Formula & Symmetry & Theory & Result \\
\hline
tetragonal FeTaHf2 & P4/mmm & r2SCAN & magnon bandwidth W 353 meV \\
tetragonal Cr2Cs3Cl7 & I4/mmm & r2SCAN & magnon bandwidth W 156 meV; spin-wave stiffness 89 meV Å²; exchange stiffness constant 0.84 pJ/m \\